According to r²SCAN, Rb2PbSi2O7 (C2/c) has a formation energy of -2.30 eV/atom.
Experimentally, N2H6Cl2 (Pa-3) has a formation enthalpy of -367 kJ/mol (solid, 298 K). At the r2SCAN+rVV10 level, N2H6Cl2 (Pa-3) shows a formation energy of -0.54 eV/atom.
According to r2SCAN+U, NiMg14CuO16 (Pmmm) has a formation energy of -2.79 eV/atom.
According to r2SCAN+rVV10, CuAg2LiBr4 (Pmn21) has a formation energy of -0.68 eV/atom.
According to r²SCAN, FeZr2Hf (C2/m) has a formation energy of 0.00 eV/atom.
According to r²SCAN, CrVB3 (Cmcm) has a formation energy of -0.58 eV/atom.
According to r2SCAN+rVV10, Dy2SmNa3Se6 (C2/m) has a formation energy of -1.99 eV/atom.
At the r2SCAN+U level, MnAmO3 (Pnma) shows a formation energy of -2.71 eV/atom.
According to r²SCAN, SrNi2Al (R-3m) has a formation energy of -0.32 eV/atom.
At the r²SCAN level, HfGa2Al (I-4m2) shows a formation energy of -0.45 eV/atom.
According to r²SCAN, TaTi2Zr (P4/mmm) has a formation energy of 0.06 eV/atom.
According to r²SCAN, PtCoMn2 (P4/mmm) has a formation energy of -0.43 eV/atom.
At the r²SCAN level, Sc4CS3 (I4/mmm) shows a formation energy of -1.79 eV/atom.
According to r²SCAN, Ga2InPd2La (P-3m1) has a formation energy of -0.73 eV/atom.
At the r²SCAN level, Sn3PtLa3 (C2/m) shows a formation energy of -1.00 eV/atom.
At the r²SCAN level, SnRh3 (I4/mmm) shows a formation energy of -0.27 eV/atom.
In the lab, SiO2 (low-temperature quartz, P3121) shows a formation enthalpy of -911.5 kJ/mol, or -3.149 eV/atom (298 K). At the r²SCAN level, SiO2 (C2/c) shows a formation energy of -3.00 eV/atom.
According to r2SCAN+rVV10, C17H19NO2 (Cc) has a formation energy of -0.13 eV/atom.
At the r2SCAN+rVV10 level, Ta2RhSe6 (C2/m) shows a formation energy of -0.78 eV/atom.
When SnNi3 (P63/mmc) is measured, the formation enthalpy is -93.8 kJ/mol (LT, 298 K). According to r²SCAN, D019 SnNi3 has a formation energy of -0.13 eV/atom.
At the r²SCAN level, Ga2ZnCu6 (C2/m) shows a formation energy of -0.09 eV/atom.
At the r2SCAN+rVV10 level, C16H13AuCl4N2 (Pc) shows a formation energy of -0.11 eV/atom.
According to r2SCAN+rVV10, La7GeP5 (Cmcm) has a formation energy of -1.59 eV/atom.
According to r²SCAN, ZnAgSrBa (F-43m) has a formation energy of -0.17 eV/atom.
According to r2SCAN+U, V3Rb2F8 (C2/m) has a formation energy of -2.98 eV/atom.
According to r²SCAN, AlLi3SiO5 (Pna21) has a formation energy of -2.84 eV/atom.
At the r2SCAN+rVV10 level, BaRbPSe4 (P21/m) shows a formation energy of -1.23 eV/atom.
According to r2SCAN+U, Ni3MgCa4Si8O24 (C2) has a formation energy of -2.98 eV/atom.
According to r2SCAN+rVV10, Th6CoCl15 (Im-3m) has a formation energy of -2.23 eV/atom.
According to r²SCAN, Zn3La (Pmmn) has a formation energy of -0.34 eV/atom.
At the r2SCAN+rVV10 level, C11H17NO5 (P21) shows a formation energy of -0.30 eV/atom.
At the r²SCAN level, Sc4CNS2 (P2/m) shows a formation energy of -1.85 eV/atom.